Simulation summary

With DD-PBE0, we obtain for Al substituting for Hf at the (-111) twin boundary in monoclinic HfO2 (charge -1, one solute atom per 1.32 nm²) (remark: not checked against measurements; no finite-size charge correction; the two grains differ in potential) an E<sub>seg</sub> at the most stable segregation site, relative to a substitutional site in bulk HfO<sub>2</sub> (negative if bound) of -0.64 eV.